Computed values

crystal	space group	case	method	remark	result
CsRbSb2F8	C2	-	DFT-PBEsol	-	average volume per atom 20.5 Å^3/atom
Pb4Se3Te	Pmmm	-	DFT-PBEsol	-	frequency of the lowest Γ-point optical mode (negative values denote imaginary frequencies) 16.83 cm^-1
TiNbZn2	No. 123	-	DFT-r2SCAN	-	frequency of the lowest Γ-point optical mode (negative values denote imaginary frequencies) 153.0 cm^-1
ScAsSe3	No. 11	-	DFT-r2SCAN	-	average volume per atom 24.9 Å^3/atom
CdAc2O4	I4/mmm	-	DFT-HSE06	without LO-TO splitting	highest Γ-point phonon frequency 656 cm^-1
Ti3Cr2	No. 166	lattice parameters set to Ti3Mo2 values	BEEF-vdW	-	theoretical energy band gap 0.00 eV
InBiTe2	No. 160	-	PET-MAD-S 1.6 (machine-learned potential)	-	bulk modulus B 30 GPa
InGaS2	No. 160	-3% (0001) biaxial strain	PBEsol on HSE06 bands + spin-orbit coupling	-	hole mobility at 300 K averaged over x, y and z 39.79 cm² V⁻¹ s⁻¹; hole mobility at 300 K averaged over directions in the strained plane 7.654 cm² V⁻¹ s⁻¹; hole mobility perpendicular to the strained plane at 300 K 104.1 cm² V⁻¹ s⁻¹
BaPt3	No. 166	-	PET-OMat-S (machine-learned potential)	-	C44 2.09 GPa; Poisson's ratio ν_H in the Hill approximation 0.348
BaTaNbO6	Cm	-	DFT-r2SCAN	-	minimum first-shell distance around Ba 2.645 Å; d_max from Ba to its first coordination shell 2.688 Å
Hf5Ni	No. 123	-	PBEsol+DMFT	-	max. long-lived d moment (PM state) 0.107 μ_B; instantaneous d-shell moment (maximum over sites) 1.037 μ_B; quasiparticle mass enhancement factor m*/m_b 1.060
YInO3	Pnma	+0.8% biaxial strain in the (010) plane	DFT-PBEsol	-	energy relative to the unstrained structure 1.173 meV atom⁻¹; average in-plane stress (tensile positive) 1.810 GPa